Calculated properties

When NbSe2 (R-3m, No. 166) is calculated with r2SCAN+rVV10, the σ_abs/V for a small spherical nanoparticle in water at λ = 400–700 nm is 19 μm²/μm³ and the σ_abs/V for a small spherical nanoparticle in water at λ = 700–1350 nm is 7.1 μm²/μm³. We ran r²SCAN on HfTi7N8 (Fm-3m, No. 225) and found that its σ_abs/V for a small spherical nanoparticle in water at λ = 400–700 nm is 48 μm²/μm³ and its σ_abs/V for a small spherical nanoparticle in water at λ = 700–1350 nm is 1.3 μm²/μm³. When YRhZnSi2 (I-4m2, No. 119) is calculated with r²SCAN, the σ_abs/V for a small spherical nanoparticle in water at λ = 400–700 nm is 16 μm²/μm³ and the σ_abs/V for a small spherical nanoparticle in water at λ = 700–1350 nm is 6.5 μm²/μm³. When Ti2NbPtN (P4/mmm, No. 123) is calculated with r²SCAN, the σ_abs/V for a small spherical nanoparticle in water at λ = 400–700 nm is 15 μm²/μm³ and the σ_abs/V for a small spherical nanoparticle in water at λ = 700–1350 nm is 4.7 μm²/μm³. We ran r²SCAN on SrPdPtGa2 (P4/nmm, No. 129) and found that its σ_abs/V for a small spherical nanoparticle in water at λ = 400–700 nm is 32 μm²/μm³ and its σ_abs/V for a small spherical nanoparticle in water at λ = 700–1350 nm is 3.9 μm²/μm³. We ran r²SCAN on Zr4PdAu (Cmmm, No. 65) and found that its σ_abs/V for a small spherical nanoparticle in water at λ = 400–700 nm is 13 μm²/μm³ and its σ_abs/V for a small spherical nanoparticle in water at λ = 700–1350 nm is 3.9 μm²/μm³. When LaPt2SnSi (P4/nmm, No. 129) is calculated with r²SCAN, the σ_abs/V for a small spherical nanoparticle in water at λ = 400–700 nm is 20 μm²/μm³ and the σ_abs/V for a small spherical nanoparticle in water at λ = 700–1350 nm is 7.4 μm²/μm³. We ran r²SCAN on Yb3Ga8 (Immm, No. 71) and found that its σ_abs/V for a small spherical nanoparticle in water at λ = 400–700 nm is 13 μm²/μm³ and its σ_abs/V for a small spherical nanoparticle in water at λ = 700–1350 nm is 6.0 μm²/μm³. We ran r²SCAN on SrMg2Ag (Cmcm, No. 63) and found that its σ_abs/V for a small spherical nanoparticle in water at λ = 400–700 nm is 18 μm²/μm³ and its σ_abs/V for a small spherical nanoparticle in water at λ = 700–1350 nm is 5.9 μm²/μm³. We ran r²SCAN on Y2ScS3 (P-3m1, No. 164) and found that its σ_abs/V for a small spherical nanoparticle in water at λ = 400–700 nm is 65 μm²/μm³ and its σ_abs/V for a small spherical nanoparticle in water at λ = 700–1350 nm is 2.6 μm²/μm³. When La3Pt2In3 (P-62m, No. 189) is calculated with r²SCAN, the σ_abs/V for a small spherical nanoparticle in water at λ = 400–700 nm is 21 μm²/μm³ and the σ_abs/V for a small spherical nanoparticle in water at λ = 700–1350 nm is 4.8 μm²/μm³. When Sr2CuMnO3S (P4/nmm, No. 129) is calculated with r²SCAN, the σ_abs/V for a small spherical nanoparticle in water at λ = 400–700 nm is 3.2 μm²/μm³ and the σ_abs/V for a small spherical nanoparticle in water at λ = 700–1350 nm is 4.2 μm²/μm³. We ran r²SCAN on Ca3Cu4Ga2 (C2/m, No. 12) and found that its σ_abs/V for a small spherical nanoparticle in water at λ = 400–700 nm is 32 μm²/μm³ and its σ_abs/V for a small spherical nanoparticle in water at λ = 700–1350 nm is 4.8 μm²/μm³. When La4In5 (P63/mcm) is calculated with r²SCAN, the σ_abs/V for a small spherical nanoparticle in water at λ = 400–700 nm is 23 μm²/μm³ and the σ_abs/V for a small spherical nanoparticle in water at λ = 700–1350 nm is 4.3 μm²/μm³. We ran r²SCAN on Ag3Au3In (P63/m, No. 176) and found that its σ_abs/V for a small spherical nanoparticle in water at λ = 400–700 nm is 29 μm²/μm³ and its σ_abs/V for a small spherical nanoparticle in water at λ = 700–1350 nm is 1.5 μm²/μm³. When Sr2RhPd3Bi4 (P-4m2, No. 115) is calculated with r2SCAN+rVV10, the σ_abs/V for a small spherical nanoparticle in water at λ = 400–700 nm is 27 μm²/μm³ and the σ_abs/V for a small spherical nanoparticle in water at λ = 700–1350 nm is 6.7 μm²/μm³. We ran r²SCAN on SrPdGa (P63/mmc) and found that its σ_abs/V for a small spherical nanoparticle in water at λ = 400–700 nm is 35 μm²/μm³ and its σ_abs/V for a small spherical nanoparticle in water at λ = 700–1350 nm is 9.9 μm²/μm³. When SrHfZr2N4 (R3m, No. 160) is calculated with r²SCAN, the σ_abs/V for a small spherical nanoparticle in water at λ = 400–700 nm is 34 μm²/μm³ and the σ_abs/V for a small spherical nanoparticle in water at λ = 700–1350 nm is 7.7 μm²/μm³. We ran r²SCAN on BaCu2Sn (R-3m) and found that its σ_abs/V for a small spherical nanoparticle in water at λ = 400–700 nm is 23 μm²/μm³ and its σ_abs/V for a small spherical nanoparticle in water at λ = 700–1350 nm is 6.5 μm²/μm³. We ran r²SCAN on Pd2Ag2Al (I4/mmm, No. 139) and found that its σ_abs/V for a small spherical nanoparticle in water at λ = 400–700 nm is 32 μm²/μm³ and its σ_abs/V for a small spherical nanoparticle in water at λ = 700–1350 nm is 2.9 μm²/μm³. When SrHgPb (P63mc, No. 186) is calculated with r²SCAN, the σ_abs/V for a small spherical nanoparticle in water at λ = 400–700 nm is 14 μm²/μm³ and the σ_abs/V for a small spherical nanoparticle in water at λ = 700–1350 nm is 2.6 μm²/μm³. When YbRuIrSi2 (I-4m2, No. 119) is calculated with r²SCAN, the σ_abs/V for a small spherical nanoparticle in water at λ = 400–700 nm is 18 μm²/μm³ and the σ_abs/V for a small spherical nanoparticle in water at λ = 700–1350 nm is 7.7 μm²/μm³. When Ca2Cu3Ga (P63/mmc, No. 194) is calculated with r²SCAN, the σ_abs/V for a small spherical nanoparticle in water at λ = 400–700 nm is 24 μm²/μm³ and the σ_abs/V for a small spherical nanoparticle in water at λ = 700–1350 nm is 5.4 μm²/μm³. We ran r²SCAN on V6FeCo (Pm-3, No. 200) and found that its σ_abs/V for a small spherical nanoparticle in water at λ = 400–700 nm is 9.9 μm²/μm³ and its σ_abs/V for a small spherical nanoparticle in water at λ = 700–1350 nm is 2.3 μm²/μm³.